Simulation summary

Compound  Symmetry  System  Method  Remark  Result
K2CuC2O6  Fdd2, orthorhombic  at 6 GPa  GW (G0W0@r²SCAN)  -  computed E_gap 4.7 eV
SbAlCl6  C2/m, monoclinic  +0.5% biaxial strain in the (010) plane  HSE06+D3  -  computed lowest direct bandgap 4.609 eV; strain energy -0.004 meV atom⁻¹; avg. in-plane stress (+ = tension) 0.024 GPa
YRh4Si6  I-42m, tetragonal  -  GGA-PBEsol  -  mean density of states in a window of roughly ±0.4 eV centred on EF 0.321 states/eV per atom
ZrNb2AlC2  P63/mmc  -  GGA-PBEsol  -  mean density of states in a window of roughly ±0.4 eV centred on EF 0.301 states/eV per atom
Nb2IrGe2  P4/mbm, tetragonal  -  vdW-DF-cx  doubtful: it includes the strain energy of another functional's geometry  ΔEf -0.4 eV per atom
Fe2Mo  P63/mmc, hexagonal  +1.5% biaxial strain in the (11-20) plane  EAM (force field)  -  strain energy 6.538 meV atom⁻¹; avg. in-plane stress (+ = tension) 5.303 GPa
TaIr3  Pmmn, orthorhombic  -  PET-OMat-S (machine-learned potential)  -  bulk elastic modulus 322 GPa
Rh3Ir5  I-4m2  -  r²SCAN  -  V/N 14 Å3/atom
Na3Mn2BiO6  C2, monoclinic  +2.25% biaxial strain in the (001) plane  PBEsol+DMFT  -  largest lasting magnetic moment of any d shell in the paramagnetic regime 3.922 μ_B; instantaneous d-shell moment (maximum over sites) 3.994 μ_B
SnMo3Se6Te2  P3m1, trigonal  at 4.5 GPa  rev-vdW-DF2  -  mean density of states in a window of roughly ±0.4 eV centred on EF 0.573 states/eV per atom
In4B3P3As4  R3m  at 4.5 GPa  r²SCAN  -  cell length a 3.768 Å; unit cell dimension c 67.53 Å; calculated density 5.306 g/cm^3; ⟨dNN⟩ 2.215 Å; average distance from the B site to its 4 nearest neighbors 2.191 Å
HfZr2Pd4As4  Pm, monoclinic  +2.25% uniaxial strain along [001], other dimensions held  PET-MAD-S 1.6 (machine-learned potential)  -  strain energy 5.871 meV atom⁻¹; axial stress under uniaxial loading (tensile positive) 4.431 GPa